PBEsol on rescaled r2SCAN geometries run on orthorhombic titanium disilicide (space group Cmcm), unsupported Ø 1.51 nm nanowire with [001] axial orientation, made, 45 atoms per repeat, as Ti15Si30, 300 K, current along the wire (remark: not checked against measurements) finished: ballistic conductance (Fermi level shifted by -0.2 eV) = 6.63 G₀, ballistic conductance (Fermi level shifted by -0.1 eV) = 6.75 G₀, ballistic conductance (Fermi level shifted by +0.1 eV) = 7.25 G₀, ballistic conductance (Fermi level shifted by +0.2 eV) = 9.77 G₀
r2SCAN+rVV10 run on shorted Hf0.5Zr0.5O2-based FeCAP (Pca21 phase, (111) orientation) with Pt(111) electrodes, 6 cation planes thick, ordered alloy, fcc Pt strained to fit the film, abrupt single-domain model, polarization counted from cubic fluorite, with La in place of all the outermost cations and 1/2 O removed for each outermost cation at its top interface, polarized toward the top interface (remark: not checked against measurements) finished: mean out-of-plane polar cation-anion offset in the bulk = 0.17 Å
r2SCAN on HSE06 geometries run on 4H-SiC (space group P63mc), Sc on Si's site next to Ti on Si's site, 4H polytype, charge 0, spin 1/2, on the quasi-cubic site of Si and the quasi-cubic site of Si, about C1 symmetry, nucleus: Sc with 4 C at 2.08 to 2.17 Å, part of the defect, 2.17 Å from the atom with the most spin (remark: transition-metal guests' couplings missed their lab check) finished: isotropic ⁴⁵Sc hyperfine coupling a = 63.7 MHz, axial ⁴⁵Sc hyperfine coupling b (A∥ = a + 2b) = 29.7 MHz
DFT (r2SCAN) run on amorphous multicomponent oxide with In, Ga and Zn cations in a mole ratio of 1:2:1, 36 Ga atoms, defect-free, quenched sample 7 (remark: such values missed their lab check; a learned potential made the glass) finished: mean size of the quadrupole coupling C_Q of ⁷¹Ga (over all) = 15.6 MHz, mean size of the quadrupole coupling C_Q of ⁷¹Ga (over the 20 bonded to 4 O) = 15.1 MHz, mean size of the quadrupole coupling C_Q of ⁷¹Ga (over the 16 bonded to 5 O) = 16.2 MHz
rev-vdW-DF2 run on β-Si3N4(0001) with 6.0 NH2 and 6.0 NH per nm², band of the antisymmetric N-H stretch of NH2 bonded to Si (one mode per cell) at the reacting site before the step N-H* + N-Hf(NH2)3* → (N)2Hf(NH2)2* + NH3 (earlier: HfCl4 binds at N-H and loses Cl as HCl, then NH3 replaces the grafted group's Cl with NH2, releasing HCl (three times)), 1.5 nm² cell (remark: such values missed their lab check in r2SCAN+rVV10) finished: harmonic wavenumber = 3467 cm-1
DFT (r2SCAN) run on InP (space group F-43m), S on P's site at the In core of the perfect 60° dislocation, Burgers vector 1/2⟨110⟩, line along ⟨110⟩, glide plane (111), core structure: glide set, with a 5/7 ring and a single period, one defect per 16.7 Å of line (remark: this method missed its lab check in Si; includes the potential of a charged line, which depends on the cell) finished: binding energy to the dislocation (positive if they attract, Fermi level 0.22 eV above the valence band) = 0.19 eV, binding energy to the dislocation (positive if they attract, Fermi level 0.89 eV above the valence band) = 0.26 eV
r2SCAN on HSE06 geometries run on monoclinic ZrO2 (space group P21/c), W on Zr's site, charge 0, spin 1, about C1 symmetry, nucleus: Zr with 7 O at 2.06 to 2.26 Å, 3.45 Å from the atom with the most spin (remark: not checked against measurements) finished: quadrupole coupling eQVzz/h of ⁹¹Zr = -22.6 MHz
LAK ΔSCF on r2SCAN geometries run on amorphous Ga-Zn oxide (Ga:Zn = 2:1), O atom (neighbours Ga at 1.84 Å (which has 4 O), Ga at 1.86 Å (4 O), Zn at 1.96 Å (4 O)), defect-free, quenched sample 5 (remark: not checked against measurements; a learned potential made the glass) finished: core-level O 1s binding-energy shift (relative to its element's mean in the defect-free film) = 0.18 eV